First-principles data

Crystal, Space group, System, Functional, Remark, Result
monoclinic BaSnAs₂, C2/c, -, r²SCAN, -, enthalpy of formation -0.78 eV per atom
hexagonal Zr₃N (303̄1), P6₃22, -, LDA, -, γ_surf 2.23 J/m²
rhombohedral Th₂Te₃F₂, R3m, -, r²SCAN, -, modulus of rigidity (G) 15 GPa; Young's modulus 39 GPa
orthorhombic FeNiB (311), Fmmm, -, r²SCAN, -, "r2SCAN E_ads(H₂O, molecular) -0.53 eV"
BeGa2Se4, I-4, -, r²SCAN+rVV10, -, V/N 22.1 Å³/atom
Pt2Ti5N4, P-3m1, (01-14) surface, LDA, -, E_vac − E_F 3.84 eV
hexagonal LiBaP (101̄2), P6₃/mmc, -, r²SCAN, -, γ_surf 0.64 J/m²
tetragonal AgGaSiS₄, I4̄, -, r²SCAN, -, V/N 21.5 Å³/atom
Sr4Co3IO12, R-3, -, r²SCAN+U, -, V/N 12.3 Å³/atom
tetragonal TiV₃O₄, P4̄m2, -, r²SCAN, -, V/N 9.7 Å³/atom
BeNiO3, C2/m, -, r²SCAN+rVV10, -, mass per unit volume 4.81 g/cc; cohesive energy (E_coh) 5.12 eV per atom
rhombohedral Cu₃Zr₈N₈S₆, R3̄m, -, r²SCAN, -, theoretical band gap E_g 0.00 eV
CdZnSn2O6, R3, -, HSE06, -, theoretical direct band gap 2.73 eV; theoretical band gap including spin-orbit coupling 2.72 eV
orthorhombic HfZr₂V₂MnGe₃, Pmmn, -, r²SCAN, -, enthalpy of formation -0.70 eV per atom
Ta3MoS8, P63/mmc, -, r²SCAN+rVV10, the magnetic order is undecided, net spin moment 0.00 Bohr magnetons per atom
tetragonal Pb₃HfO₈ (110), P4̄2₁m, on: anion, r²SCAN, -, H adsorption energy at an anion site -2.38 eV
monoclinic RbH₂S₃, C2, -, HSE06, -, theoretical direct band gap 3.34 eV; theoretical band gap including spin-orbit coupling 3.15 eV
orthorhombic Zn₂SiO₄, Pbca, -, "r²SCAN+U, scaled to measurement", -, E_em(Mn²⁺) from r²SCAN+U 2.03 eV
orthorhombic ZrPtSi (101), Pnma, -, r²SCAN, -, γ_surf 2.17 J/m²
monoclinic Sc₃V₁₅C₁₃, P2/m, -, r²SCAN, -, net spin moment 0.00 Bohr magnetons per atom
SnGeF4, Aem2, -, HSE06, -, theoretical direct band gap 5.13 eV; theoretical band gap including spin-orbit coupling 5.12 eV
trigonal Li₂Sc₂ThZr₄N₈, P3̄m1, -, r²SCAN, -, net spin moment 0.00 Bohr magnetons per atom
orthorhombic SnO, Pca2₁, Hᵢ center, "r²SCAN+rVV10, against HSE06's band edges", -, donor level below the CBM 0.75 eV; acceptor ionisation energy (E_A − E_V) 1.51 eV; depth of the deepest CTL from the closest band edge 0.75 eV; formation energy of H_i⁺ at the VBM 0.25 eV
Ir8B8I, C2/m, (001) surface, r²SCAN, -, E_vac − E_F 5.65 eV
Ge4Te3Se, R3m, -, HSE06, -, theoretical direct band gap 0.48 eV
monoclinic Cu₂MgSiSe₃S (001), Cm, -, r²SCAN, may be polar, γ_surf 1.02 J/m²
monoclinic CdBe₄Te₅, C2, -, DD-RSH-CAM with spin-orbit coupling, -, theoretical DD-RSH-CAM minimum direct gap minus fundamental gap 0.02 eV
monoclinic Mg₅CdS₆, C2/m, -, r²SCAN, -, mass per unit volume 3.26 g/cc; decomposition energy (negative if stable) 26 meV per atom; cohesive energy (E_coh) 3.79 eV per atom
cubic Mo₃Ni₂₀B₆, Fm3̄m, -, PBEsol, -, enthalpy of formation -0.29 eV per atom
hexagonal MoTe (213̄0), P6₃/m, -, r²SCAN, -, γ_surf 0.01 J/m²
rhombohedral Sr₂Mg₂As₂Se, R3̄m, -, r²SCAN, -, mass per unit volume 4.02 g/cc; decomposition energy (negative if stable) 1 meV per atom; cohesive energy (E_coh) 3.69 eV per atom
Zn2SnGeAs4, I-4, "neutral Zn vacancy, Zn-rich", r²SCAN, -, defect formation enthalpy ΔH_f 2.27 eV